Calculated properties

Compound	Space group	measured	Method	Shear modulus [GPa]	Young's modulus [GPa]	Poisson ratio	Density [g/cm³]	Hydrostatic bulk modulus [GPa]	Universal anisotropy index
tetragonal Y2PdZn3Ga4	P-4m2	-	r²SCAN	39.0	103	0.32	7.00	92.3	0.24
tetragonal Au4SiP8	I41/a	-	r²SCAN	45.3	114	0.26	7.16	74.6	0.70
Ba2Ga2Al	C2/m	-	r²SCAN	18.7	46.5	0.25	4.92	30.1	1.4
tetragonal ThGeO4	I41/amd	density 7.16 g/cm³ (zircon (β), X-ray density), bulk modulus 166 GPa (zircon, powder, 298 K, 3rd order Birch-Murnaghan fit, high-pressure X-ray diffraction)	r²SCAN	56.2	152	0.35	7.09	166	2.7